According to transition-state theory with Eckart tunneling on ωB97M-V//ωB97X-D3(BJ), the gas-phase ligand exchange Sc(MeCp)3 + Al(CH3)3 → Sc(MeCp)2(CH3) + Al(MeCp)(CH3)2 (remark: not checked against measurements; overstated, as the saddle lies below the reactants) has a log10 k<sub>HPL</sub> at 100 °C (k in cm³/molecule/s) of -16.2, a log10 k<sub>HPL</sub> at 200 °C (k in cm³/molecule/s) of -16.1, a log10 k<sub>HPL</sub> at 300 °C (k in cm³/molecule/s) of -15.9 and a log10 k<sub>HPL</sub> at 400 °C (k in cm³/molecule/s) of -15.8. According to DD-r2SCAN + one-dimensional multiphonon theory with HSE06 coupling, a vacancy of In next to a vacancy of O in bixbyite In2O3 (space group Ia-3) (on the In site with 6 O neighbours at a mean 2.19 Å, net spin 1 μB at charge 0 and 0 μB at charge -1) (remark: one charge is never the lowest (negative U); the host also self-traps holes; from an extrapolated curve; such values missed their lab check badly, and real capture can be far faster) has a hole capture cross-section σ<sub>p</sub> at 300 K via direct multiphonon emission, defect charge q = -1 before capture of 1.3e-15 cm².